Within r2SCAN meta-GGA, MnCo7O12 in P-1, no. 2 is found to have a net magnetization of 0.10 μB/atom.
Within DFT (PBE), ZrGe3O8 in P-4m2, no. 115 is found to have a calculated minimum direct band gap of 2.476 eV.
Si3GeSn2 in Imm2 was studied in SCAN, where its average DOS within approximately ±0.2 eV of the Fermi level equals 0.046 states/eV per atom.
Within DFT (PBEsol), InGa3P4 in R3m, no. 160 (+2.4% isotropic strain within the (11-20) plane) is found to have a hole effective mass (harmonic mean over directions) of 0.198 mₑ, an E(ε) − E(0) of 12.24 meV atom⁻¹ and an average in-plane stress (tensile positive) of 3.817 GPa.
BaSb2Fe2O7 in R32, no. 155 was studied in r2SCAN meta-GGA, where its maximum local spin moment equals 3.940 μB.
V2HfCN2 in P3m1, no. 156 was studied in DFT (PBEsol), where its formation energy equals -1.13 eV/atom.
Within MACE-MPA-0 (machine-learned potential), Cd3HgTe4 in Cm (+2% biaxial strain in the (100) plane) is found to have an E(ε) − E(0) of 5.804 meV atom⁻¹ and an average in-plane stress (tensile positive) of 1.248 GPa.
Ag2Ga3 in P-3m1, no. 164 was studied in DFT (PBE) (remark: without LO-TO splitting), where its top zone-centre optical mode equals 152 cm-1.
Within DFT (PBE), beta-Ga2O3 in C2/m (+3% uniaxial strain along [010]) is found to have a calculated E_gap of 1.85 eV. In the lab, unstrained Ga2O3 (monoclinic, C2/m) shows a band gap of 4.9 eV.
Within PET-MAD-S 1.6 (machine-learned potential), Ti8C5 in R-3m is found to have an atomic volume of 12.4 A^3/atom.
Mg4H7F in Amm2, no. 38 was studied in DFT (PBEsol), where its me* equals 0.45 mₑ.
Within DFT (PBE), GaAlSbBi in Pmm2, no. 25 is found to have a unit-cell parameter a of 4.484 angstrom, a b-axis length of 4.487 angstrom, a c-axis lattice parameter of 6.315 angstrom, a ρ of 5.587 g/cm3 and a mean nearest-neighbour distance of 2.729 angstrom.
Within HSEsol, Ca2ScNbO6 in P4/mmm, no. 123 is found to have a calculated minimum direct band gap of 2.614 eV.
In4Ga4SSe7 in Pm, no. 6 (uniaxial ε_[010] = +2.4%, ε⊥ = 0) was studied in r2SCAN+D3(BJ), where its mean nearest-neighbour distance equals 2.538 angstrom, its d_min(In–first shell) equals 2.611 angstrom and its maximum distance from In to its first-shell neighbors equals 2.622 angstrom.
Within rev-vdW-DF2, PbSnCTe in R3m, no. 160 (uniaxial [11-20] strain of +2%) is found to have a strain averaged over the two transverse directions of -0.659 %.
1T-hafnium(IV) selenide in P-3m1, no. 164 ((0001) in-plane biaxial strain of +1.5%, no out-of-plane cell relaxation) was studied in GW (G0W0@LDA), where its calculated E_gap equals 0.87 eV. Measurements on unstrained HfSe2 (CdI2 type, P-3m1) find a band gap of 1.13 eV (indirect, optical absorption).